Within PET-OMAD-S (machine-learned potential), the (110) CdSn4Te5 surface (I4) (13.9 Å film) is found to have a specific surface energy of 0.3 J/m^2. Ca4Zn2Cd2As3P (Pm) was studied in GGA-PBEsol, where its average volume per atom equals 23 Å3/atom.